{"compound": "wurtzite GaN", "space_group": "P63mc", "system": "Ca on Ga's site next to interstitial H, charge +1, spin 1/2, about C1 symmetry, nucleus: Ga with 4 N at 1.92 to 1.96 Å, 1.96 Å from the atom with the most spin", "method": "hybrid DFT (HSE06)", "quadrupole coupling eQVzz/h of ⁶⁹Ga [MHz]": 21.1, "field-gradient asymmetry η": 0.45, "net spin on the atom (in its Voronoi cell) [electrons]": -0.008, "net s spin on the atom (in its PAW sphere) [electrons]": -0.006, "net p spin on the atom (in its PAW sphere) [electrons]": -0.011, "net d spin on the atom (in its PAW sphere) [electrons]": 0.009}